Calculated properties

r2SCAN+rVV10 predicts that the reaction S-S + HBr → S-Br + H-S of one molecule with one S-S bond in amorphous GeS2 (at one 2.06 Å bond picked as typical, with the attacked S bonded to 1 S and 1 Ge, and the leaving S to 1 S and 1 Ge at an angle of 94° to the bond, before the molecule comes) (remark: a learned potential made the glass) has an atoms-in-molecules (AIM) charge on the S undergoing attack of -0.33 e and an atoms-in-molecules (AIM) net charge of the leaving sulfur of -0.32 e.